First-principles data

Crystal & Symmetry & Method & Result \\
\hline
CsLuTe₂ & R3̄m & PET-OMat-S+D3(BJ) (machine-learned potential) & C44 21.54 GPa; Hill-averaged Poisson ratio 0.251; longitudinal wave velocity of the polycrystalline aggregate 2.949 km s⁻¹; transverse wave speed cT in a polycrystalline solid 1.700 km s⁻¹; θD from the mean sound velocity 168.5 K \\
Zn₂Ga₂O₅ & R3m & MACE-MPA-0 (machine-learned potential) & atomic volume 11.4 Å3/atom \\